Computed values

Compound	Space group	Case	Theory	Remark	Result
Hg2AsBr	R3m	-	LDA	-	C33 46.08 GPa; C44 1.03 GPa
hexagonal trilithium arsenide	P6_3/mmc	in the Li3P lattice	WC	-	C33 113.7 GPa; C44 25.00 GPa
β-Zr2N2S	-	-	GGA-PBE	-	C33 255.2 GPa; C44 77.56 GPa; Poisson's ratio νH in the Hill approximation 0.304; longitudinal sound speed in the polycrystalline material 6.830 km/s; shear sound speed (polycrystalline) 3.626 km/s; Debye temperature from elastic wave velocities 493.8 K
tetragonal MgGa2GeN4	I-4	-	GGA-PBEsol	-	C33 252.2 GPa; C44 134.7 GPa
tetragonal ReAl	P4/mmm	in the MnAl lattice	GGA-PBE	doubtful	C33 126.5 GPa
tetragonal KLaHf2O6	P4/mmm	-	GGA-PBEsol	-	C33 380.7 GPa; C44 76.67 GPa; Poisson's ratio νH in the Hill approximation 0.270; longitudinal sound speed in the polycrystalline material 6.332 km/s; shear sound speed (polycrystalline) 3.555 km/s; Debye temperature from elastic wave velocities 493.7 K
tetragonal GeHgSTe	P4/mmm	-	GGA-PBEsol	-	C33 111.2 GPa; C44 13.25 GPa
trigonal Pb3SSe2	P-3m1	-	GGA-PBE	-	C33 73.65 GPa; C44 42.00 GPa; Poisson's ratio νH in the Hill approximation 0.256; longitudinal sound speed in the polycrystalline material 3.372 km/s; shear sound speed (polycrystalline) 1.930 km/s; Debye temperature from elastic wave velocities 207.4 K